Crystal & Symmetry & Case & Functional & Result \\
\hline
cubic double perovskite MnO₆Sr₂W & - & - & r²SCAN+U & electric field gradient V$_{zz}$ at Sr 0.00 ×10²¹ V/m²; electric field gradient V$_{zz}$ at Mn -0.014 ×10²¹ V/m²; quadrupole asymmetry parameter for manganese 0.00; Mn quadrupolar coupling constant C$_{Q}$ (absolute value) 0.110 MHz; highest Mn NQR frequency 0.033 MHz; electric field gradient V$_{zz}$ at W -0.045 ×10²¹ V/m² \\
W$_{2}$Rh$_{9}$Pt & P4/mmm & - & r2SCAN & PDOS(E$_{F}$) of tungsten 5d orbitals per eV per atom of W 0.44; PDOS(E$_{F}$) of rhodium 4d orbitals per eV per atom of Rh 0.77; PDOS(E$_{F}$) of platinum 5d orbitals per eV per atom of Pt 0.95 \\
BiSbTeO6 & P-31c & - & r2SCAN & average Bader volume of Bi 18.6 Å³; average Bader volume of Sb 9.1 Å³; average Bader volume of Te 14.5 Å³; average Bader volume of O 14.6 Å³ \\
Cr$_{2}$CoB$_{2}$ & Immm & - & r2SCAN & average on-site plus induced spin moment μ$_{s}$ per Cr 1.44 μ_B \\
La$_{3}$Rh$_{8}$Bi & R3m & - & r2SCAN & plasma energy 2.89 eV; r.m.s. Fermi speed 3.36 ×10⁵ m/s; ρ·λ 20.5 ×10⁻¹⁶ Ω m²; ω$_{p}$,min 2.73 eV; Drude plasma energy (maximum over directions) 2.97 eV; figure of merit ρλ along the optimal transport axis 19.5 ×10⁻¹⁶ Ω m² \\
Gd$_{2}$SnI$_{2}$ & P$\bar{3}$m1 & - & r²SCAN+rVV10 & average on-site plus induced spin moment μ$_{s}$ per Gd 7 μ_B \\
Mn₃YRa₄O₁₂ & R3̄m, rhombohedral & - & r²SCAN+U & PDOS(E$_{F}$) of radium 6d orbitals per eV per atom of Ra 0.055; PDOS(E$_{F}$) of yttrium 4d orbitals per eV per atom of Y 0.050; PDOS(E$_{F}$) of manganese 3d orbitals per eV per atom of Mn 0.65; PDOS(E$_{F}$) of oxygen 2p orbitals per eV per atom of O 0.78 \\
Sr$_{4}$Cu$_{2}$Al$_{3}$ & C2/m & - & r2SCAN & 3d orbital population per Cu atom (occupied states) 9.8; mean energy of the filled copper 3d states measured from the Fermi level -3.28 eV; 3p orbital population per Al atom (occupied states) 3.0; mean energy of the filled aluminum 3p states measured from the Fermi level -2.02 eV \\
LaZrAsO & P4/nmm & - & r2SCAN & electric field gradient V$_{zz}$ at O 0.01 ×10²¹ V/m² \\
Ni$_{6}$Sn$_{2}$B & Fm$\bar{3}$m & 119Sn Mössbauer spectrum & r2SCAN & isomer shift (IS) at the Sn site relative to CaSnO$_{3}$ or SnO$_{2}$ 1.32 mm/s; nuclear quadrupole splitting of Sn 0.00 mm/s \\
FeIrPd & P4/nmm & - & r2SCAN & formation enthalpy -0.1 eV per atom \\
Na2ErYTe4 & P2/m & - & r²SCAN+rVV10 & effective mass m$_{n}$* for electrons 3° away from the a axis 0.42 mₑ; conduction-band effective mass along b 0.43 mₑ; m$_{e}$* (3° from c*) 0.67 mₑ \\
C$_{10}$H$_{20}$Cl$_{2}$N$_{2}$O$_{2}$Si$_{2}$ & P2$_{1}$/c & - & r²SCAN+rVV10 & electric field gradient V$_{zz}$ at O 10.8 ×10²¹ V/m²; quadrupole asymmetry parameter for oxygen 0.73; O quadrupolar coupling constant C$_{Q}$ (absolute value) 6.70 MHz; highest O NQR frequency 1.85 MHz; electric field gradient V$_{zz}$ at Cl 12.2 ×10²¹ V/m²; quadrupole asymmetry parameter for chlorine 0.08 \\
Sc$_{4}$Ru$_{3}$Pd & P4/mmm & - & r2SCAN & formation enthalpy -0.7 eV per atom \\
MnZn$_{6}$Ga$_{2}$ & C2/m & - & r2SCAN & 4p orbital population per Ga atom (occupied states) 3.2; mean energy of the filled gallium 4p states measured from the Fermi level -4.21 eV \\
CuCrHfS4 & P2/m & - & r2SCAN & antiferromagnetic-to-paramagnetic transition temperature 67 K; mean-field transition temperature T$_{MF}$ 110 K; Weiss temperature 26 K; magnon bandwidth 34 meV; spin-wave velocity v$_{sw}$ (maximum) 5.9 km s⁻¹; smallest spin wave velocity 2.9 km s⁻¹ \\
YAuO2 & R-3m & - & HSE06 & theoretical minimum direct band gap 3.61 eV; theoretical SOC-corrected band gap 3.33 eV; theoretical minimum direct band gap with spin-orbit coupling 3.33 eV \\
C22H30MgN4O12 & P-1 & - & r²SCAN+rVV10 & formation enthalpy -0.6 eV per atom \\
Fe$_{7}$Ir & I4/mmm & - & r2SCAN & PDOS(E$_{F}$) of iron 3d orbitals per eV per atom of Fe 0.56; PDOS(E$_{F}$) of iridium 5d orbitals per eV per atom of Ir 0.24 \\
Zr$_{2}$MnIr$_{4}$Si$_{3}$ & P$\bar{4}$m2 & - & r2SCAN & plasma energy 2.51 eV; r.m.s. Fermi speed 2.84 ×10⁵ m/s; ρ·λ 23.7 ×10⁻¹⁶ Ω m²; ω$_{p}$,min 2.06 eV; Drude plasma energy (maximum over directions) 2.70 eV; figure of merit ρλ along the optimal transport axis 20.9 ×10⁻¹⁶ Ω m² \\
Y$_{4}$Pd$_{15}$Sn & P4/mmm & - & r2SCAN & 4d orbital population per Y atom (occupied states) 2.0; mean energy of the filled yttrium 4d states measured from the Fermi level -2.77 eV; 4d orbital population per Pd atom (occupied states) 9.4; mean energy of the filled palladium 4d states measured from the Fermi level -2.61 eV; 5s orbital population per Sn atom (occupied states) 1.4; mean energy of the filled tin 5s states measured from the Fermi level -7.56 eV \\
Na3Sr(CO3)(PO4) & P21 & - & r2SCAN & electric field gradient V$_{zz}$ at Sr -4.30 ×10²¹ V/m²; quadrupole asymmetry parameter for strontium 0.17; Sr quadrupolar coupling constant C$_{Q}$ (absolute value) 31.7 MHz; highest Sr NQR frequency 5.27 MHz; electric field gradient V$_{zz}$ at C 3.09 ×10²¹ V/m²; quadrupole asymmetry parameter for carbon 0.13 \\
Li$_{2}$NiP$_{2}$S$_{6}$ & P312 & - & r2SCAN & average on-site plus induced spin moment μ$_{s}$ per Ni 2 μ_B \\
C12H18Cl4N4Zn & P-1 & - & r²SCAN+rVV10 shifted to the HSE06 gap & n (λ = 589 nm, E at 27° to a) 1.69; principal refractive index at 589 nm (12° from b) 1.73; refractive index (589 nm, 33° from c) 1.87 \\
ZnSiTeO$_{6}$ & P$\bar{3}$1c & - & HSE06 & theoretical bandgap 4.6 eV \\
Sr2Ag3ZnSn4 & P-4m2 & - & r2SCAN & 5p orbital population per Sn atom (occupied states) 3.4; mean energy of the filled tin 5p states measured from the Fermi level -2.48 eV \\
C10H13NO & P1 & - & r²SCAN+rVV10 & formation enthalpy -0.2 eV per atom \\
V4O3F9 & C2 & - & HSE06 & theoretical minimum direct band gap 2.03 eV \\
BaRuZnP & P4/nmm & - & r2SCAN & hyperbolic spectral bandwidth Δ(ħω) 0.00 eV; average interband ε₂ between 800 and 2500 nm 22 \\
CaCu$_{2}$F$_{11}$ & I4/mcm & - & HSE06 & theoretical minimum direct band gap 2.48 eV \\
Mn$_{2}$Pt$_{9}$Sn & P4/mmm & 119Sn Mössbauer spectrum & r2SCAN & isomer shift (IS) at the Sn site relative to CaSnO$_{3}$ or SnO$_{2}$ 1.39 mm/s; nuclear quadrupole splitting of Sn -0.13 mm/s; electric field gradient V$_{zz}$ at Sn 1.62 ×10²¹ V/m²; quadrupole asymmetry parameter for tin 0.00 \\
BaSb2O6 & Fddd & - & r²SCAN shifted to the HSE06 gap & static index of refraction (electronic only) 1.82; electronic part of the relative permittivity (ε$_{el}$) 3.31; real refractive index (589 nm) 1.85; long-wavelength birefringence 0.026; Δn(589 nm) 0.027; Abbe number 40 \\